clean Ir(111), ordered monolayer of the phosphonic acid C11H26NO3P (R-PO(OH)2 → RPO3H* + ½ H2, R = 11-aminoundecyl), surface density 4.49 molecules per nm², 2 in each cell by rev-vdW-DF2 (remark: not checked against measurements) → bare-surface work function Φ_0 5.78 eV